Ba3P2Se8 (space group No. 14) | r²SCAN+rVV10 | mean atomic volume: 29.2 Å^3/atom
Na2CeSnBr8 (space group P2/m) | r²SCAN+rVV10 | mean atomic volume: 32.3 Å^3/atom